Simulation summary

- Ag2 F7 Sn1 (#15): r2SCAN meta-GGA root-mean-square displacement of Ag along one axis at 298 K 0.124 Å, root-mean-square displacement of Sn along one axis at 298 K 0.100 Å, root-mean-square displacement of F along one axis at 298 K 0.147 Å
- Ba4PtTi2O10 (Cmce): r2SCAN meta-GGA root-mean-square displacement of Ba along one axis at 298 K 0.089 Å, root-mean-square displacement of Pt along one axis at 298 K 0.063 Å, root-mean-square displacement of Ti along one axis at 298 K 0.068 Å, root-mean-square displacement of O along one axis at 298 K 0.097 Å
- B3 Ba2 O9 Sc1 Zn1 (#2): r2SCAN meta-GGA root-mean-square displacement of Ba along one axis at 298 K 0.089 Å, root-mean-square displacement of Zn along one axis at 298 K 0.094 Å, root-mean-square displacement of Sc along one axis at 298 K 0.073 Å, root-mean-square displacement of B along one axis at 298 K 0.081 Å, root-mean-square displacement of O along one axis at 298 K 0.097 Å
- Ba2 O8 Si3 (#4): r2SCAN meta-GGA root-mean-square displacement of Ba along one axis at 298 K 0.094 Å, root-mean-square displacement of Si along one axis at 298 K 0.080 Å, root-mean-square displacement of O along one axis at 298 K 0.109 Å
- Al1 F4 K1 (#11): r2SCAN meta-GGA root-mean-square displacement of K along one axis at 298 K 0.125 Å, root-mean-square displacement of Al along one axis at 298 K 0.080 Å, root-mean-square displacement of F along one axis at 298 K 0.118 Å
- Cr3 Ga1 Se8 Zn2 (#166): r2SCAN meta-GGA root-mean-square displacement of Zn along one axis at 298 K 0.098 Å, root-mean-square displacement of Ga along one axis at 298 K 0.103 Å, root-mean-square displacement of Cr along one axis at 298 K 0.080 Å, root-mean-square displacement of Se along one axis at 298 K 0.083 Å
- Sm3GaO6 (Cmc21): r2SCAN meta-GGA root-mean-square displacement of Sm along one axis at 298 K 0.066 Å, root-mean-square displacement of Ga along one axis at 298 K 0.068 Å, root-mean-square displacement of O along one axis at 298 K 0.079 Å
- Ge4 Sc5 (#62): r2SCAN meta-GGA root-mean-square displacement of Sc along one axis at 298 K 0.085 Å, root-mean-square displacement of Ge along one axis at 298 K 0.083 Å
- Cu2 K2 S4 Th1 (#12): r2SCAN meta-GGA root-mean-square displacement of K along one axis at 298 K 0.135 Å, root-mean-square displacement of Cu along one axis at 298 K 0.129 Å, root-mean-square displacement of Th along one axis at 298 K 0.084 Å, root-mean-square displacement of S along one axis at 298 K 0.100 Å
- O8 Sn3 Ti1 (#71): r2SCAN meta-GGA root-mean-square displacement of Ti along one axis at 298 K 0.064 Å, root-mean-square displacement of Sn along one axis at 298 K 0.056 Å, root-mean-square displacement of O along one axis at 298 K 0.073 Å
- Pt1 Se1 Sn1 (#29): r2SCAN meta-GGA root-mean-square displacement of Pt along one axis at 298 K 0.065 Å, root-mean-square displacement of Sn along one axis at 298 K 0.071 Å, root-mean-square displacement of Se along one axis at 298 K 0.070 Å
- Ca2PN3 (Cmce): r2SCAN meta-GGA root-mean-square displacement of Ca along one axis at 298 K 0.076 Å, root-mean-square displacement of P along one axis at 298 K 0.055 Å, root-mean-square displacement of N along one axis at 298 K 0.075 Å
- Ca2OsO6 (P42/mnm): r2SCAN meta-GGA root-mean-square displacement of Ca along one axis at 298 K 0.095 Å, root-mean-square displacement of Os along one axis at 298 K 0.068 Å, root-mean-square displacement of O along one axis at 298 K 0.106 Å
- SrCu2S2 (Pnma): r2SCAN meta-GGA root-mean-square displacement of Sr along one axis at 298 K 0.096 Å, root-mean-square displacement of Cu along one axis at 298 K 0.123 Å, root-mean-square displacement of S along one axis at 298 K 0.090 Å
- Ge2 La1 Pd1 (#63): r2SCAN meta-GGA root-mean-square displacement of La along one axis at 298 K 0.084 Å, root-mean-square displacement of Pd along one axis at 298 K 0.090 Å, root-mean-square displacement of Ge along one axis at 298 K 0.094 Å
- Na3 Nb1 O4 (#12): r2SCAN meta-GGA root-mean-square displacement of Na along one axis at 298 K 0.116 Å, root-mean-square displacement of Nb along one axis at 298 K 0.069 Å, root-mean-square displacement of O along one axis at 298 K 0.083 Å